When oxygen on the antimony sublattice at the Sb-core 30° Shockley partial dislocation in cubic AlSb [F-43m] (Burgers vector 1/6⟨112⟩, line along ⟨110⟩, glide plane (111), core structure: glide set, with its core atoms paired along the line, one defect per 17.5 Å of line) is calculated with HSE06 on r2SCAN geometries (remark: not checked against measurements), the stable q (core site, EF − EV = Eg/2) is -1 e, the thermodynamically stable defect charge state in bulk, midgap Fermi level is -1 e and the (+1/-1) transition level above the bulk valence band maximum for the defect in bulk material is 0.74 eV.
When chlorine on the carbon sublattice at the C core of a vacancy-type Frank partial in hexagonal SiC [P63mc] (polytype 4H, Burgers vector b = 1/4[0001], line sense ⟨11-20⟩, fault lying in (0001), best core structure located, defects 12.3 Å apart along the core) is calculated with HSE06 on r2SCAN geometries (remark: not checked against measurements), the stable q (core site, EF − EV = Eg/2) is 0.00 e, the thermodynamically stable defect charge state in bulk, midgap Fermi level is 3 e, the charge transition level ε(+1/0) at the dislocation core, relative to the bulk VBM is 1.20 eV, the (+3/+2) transition level above the bulk valence band maximum for the defect in bulk material is 1.85 eV, the (+2/+1) transition level above the bulk valence band maximum for the defect in bulk material is 2.23 eV and the (+1/0) transition level above the bulk valence band maximum for the defect in bulk material is 2.52 eV.
When an added nickel atom in borosilicate glass with B:Si = 4:15 (EF = Eg/2 above the VBM) is calculated with r2SCAN+rVV10 on r2SCAN geometries (remark: not checked against measurements; the glass is a bond-switching model), the most stable charge state is 1 e.
When amorphous GeSe2 with one added Al atom (EF = Eg/2 above the VBM) is calculated with HSE06 on r2SCAN geometries (remark: not checked against measurements; a learned potential made the glass; the cell was lower at charge 0, which isn't counted; the guest binds to a flaw of the glass in some cells), the most stable charge state is 1 e.